Compound; Symmetry; System; Functional; Remark; Isotropic hyperfine constant a_iso of ¹³⁹La [MHz]; Anisotropic ¹³⁹La hyperfine coupling constant b (A∥ = a + 2b) [MHz]
hexagonal La2O3; P-3m1; vacancy of O, charge -2, spin 1, on the O site with 4 La at a mean 2.39 Å, about C3v symmetry, nucleus: La with 6 O at 2.42 to 2.81 Å, with the most spin; HSE; "hardly checked against measurements for such a metal; the orbital term is left out, and may be large; the isotropic part lacks core polarization"; 213; 3.72